formula & space group & theory & result \\
\hline
Co$_2$Cr & Cmcm & r2SCAN meta-GGA & d$_{NN}$(Co–Co) 2.48 Å; Cr–Co nearest-neighbor distance 2.51 Å \\
Eu2SiO4(CO3) & P-1 & r2SCAN meta-GGA & C–O nearest-neighbor distance 1.27 Å; Si–O nearest-neighbor distance 1.62 Å; Eu–O nearest-neighbor distance 2.31 Å \\
Ni$_2$SbTe & P$\bar{6}$m2 & r2SCAN meta-GGA & d$_{NN}$(Ni–Ni) 2.56 Å; Ni–Sb nearest-neighbor distance 2.62 Å; Ni–Te nearest-neighbor distance 2.64 Å \\
YNi2Ga2 & P4/nmm & r2SCAN meta-GGA & Ni–Ga nearest-neighbor distance 2.34 Å; Y–Ni nearest-neighbor distance 3.08 Å \\
GaZn$_4$Rh$_5$ & P4/mmm & r2SCAN meta-GGA & Rh–Ga nearest-neighbor distance 2.57 Å; Rh–Zn nearest-neighbor distance 2.57 Å \\
VAgF$_6$ & R$\bar{3}$m & r2SCAN meta-GGA & V–F nearest-neighbor distance 1.78 Å; Ag–F nearest-neighbor distance 2.64 Å \\
InPt$_2$Mg$_6$ & Immm & r2SCAN meta-GGA & Mg–Pt nearest-neighbor distance 2.62 Å; Pt–In nearest-neighbor distance 2.69 Å; Mg–In nearest-neighbor distance 3.04 Å \\
ordered In$_{0.75}$Ga$_{0.25}$ & Cmcm & r2SCAN meta-GGA & In–Ga nearest-neighbor distance 2.97 Å \\
Ti2CoCu & P4/mmm & r2SCAN meta-GGA & Ti–Co nearest-neighbor distance 2.60 Å; Ti–Cu nearest-neighbor distance 2.65 Å \\
LaAtCl$_2$ & P2$_1$/m & r²SCAN+rVV10 & La–Cl nearest-neighbor distance 2.95 Å; La–At nearest-neighbor distance 3.41 Å \\
V$_4$Y$_3$DyO$_{16}$ & C222 & r2SCAN meta-GGA & V–O nearest-neighbor distance 1.71 Å; Dy–O nearest-neighbor distance 2.30 Å; Y–O nearest-neighbor distance 2.30 Å \\
Sn5(PO4)6 & R-3 & r2SCAN meta-GGA & P–O nearest-neighbor distance 1.52 Å; Sn–O nearest-neighbor distance 2.00 Å \\
ordered W$_{0.5}$Mo$_{0.5}$Si$_2$ & P4/mmm & r2SCAN meta-GGA & d$_{NN}$(Si–Si) 2.57 Å; Mo–Si nearest-neighbor distance 2.61 Å; W–Si nearest-neighbor distance 2.61 Å \\
C$_9$H$_{13}$CuIN$_9$S$_3$ & P$\bar{1}$ & r²SCAN+rVV10 & N–H nearest-neighbor distance 1.04 Å; C–H nearest-neighbor distance 1.08 Å; C–N nearest-neighbor distance 1.30 Å; C–S nearest-neighbor distance 1.70 Å; Cu–N nearest-neighbor distance 1.99 Å; H–I nearest-neighbor distance 2.94 Å \\
FeRaBr$_4$ & I4$_1$22 & r²SCAN+U+rVV10 & Fe–Br nearest-neighbor distance 2.45 Å; Ra–Br nearest-neighbor distance 3.34 Å \\
Zn$_5$AuLa$_2$ & Cmcm & r2SCAN meta-GGA & d$_{NN}$(Zn–Zn) 2.52 Å; Au–Zn nearest-neighbor distance 2.62 Å; La–Zn nearest-neighbor distance 3.15 Å \\